Calculated properties

Calculations on a shorted capacitor of tetragonal (P42/nmc) ZrO2 (100) between O-ended RuO2(100) electrodes (8 cation planes thick, clamped to the polar phase's lattice, pseudocubic indices, fourfold axis in the plane along the polar phase's long axis, rutile RuO2 strained to fit the film, single domain) with r2SCAN+rVV10 (remark: not checked against measurements; an electrode reconstructed; an interface reacted; sensitive to spin) yield a D (mid-film) of 0.3 μC/cm².